First-principles data

CsCl-type ZnRh
functional: v2-sregTM
DOS near EF (about ±0.2 eV): 0.624 states/eV per atom
average band velocity magnitude at EF: 5.642 10⁵ m/s

A15 NiV3, Nb_V defect, 1 of 24 replaced
functional: r2SCAN+SOC
remark: doubtful: it includes the strain energy of another functional's geometry
substitution energy E_sub: 0.40 eV

Hf2CSi (P63/mmc), neutral Hf interstitial, 32-atom cell, from the pure elements
functional: optB88-vdW
remark: doubtful: it includes the strain energy of another functional's geometry
energy of formation: 2.36 eV

Ni3InAl2 (P4/mmm), (101) surface, 11.1 Å film
functional: r²SCAN
mean nearest-neighbour (NN) spacing: 2.446 Å
extent of the slab's atomic coordinates along the surface normal: 10.02 Å
shortest interatomic distance d_min: 2.346 Å

TiCs2P2 (#72)
functional: HSE06
cell parameter a: 7.760 Å
lattice parameter b: 14.18 Å
lattice parameter c: 6.447 Å

TaY3O7 (#2), Cl_O defect (site 1 of 7), 1 of 28 replaced
functional: r2SCAN+D3(BJ)-ATM
net spin magnetization integrated over the cell: 1 μ_B
largest single-site spin moment (m_max): 0.365 μ_B

VNbCSn (#187), v_Nb^{0} defect, 32-atom cell, μi = μi(pure element)
functional: r²SCAN
energy of formation: 2.67 eV

osmium tetrachloride (#65), V_Cl^{0} defect (1-fold site), supercell of 30 atoms
functional: r2SCAN-L
net spin magnetization integrated over the cell: 1 μ_B
largest single-site spin moment (m_max): 1.334 μ_B

ilmenite-type ZnSiO3 (R-3), As substituting for Si, 1 in 8
functional: HSE06
remark: doubtful: it includes the strain energy of another functional's geometry
substitution energy E_sub: 6.73 eV

In7N2P2Sb3 (R3m), neutral In vacancy (site 1 of 7), 42-atom cell
functional: r2SCAN+SOC
DOS near EF (about ±0.4 eV): 0.176 states/eV per atom

CuAg2Co2, (001)-oriented slab, approximately 11 Å thick, indexed in the ordered unit cell, with In on the outermost Ag sites
functional: HSE06
net spin moment: 0.77 μ_B/atom

(001)-oriented ordered Mg0.2Cd0.8O surface (#87), 9.2 Å thin film
functional: r2SCAN+D3(BJ)
VBM depth below vacuum: 4.99 eV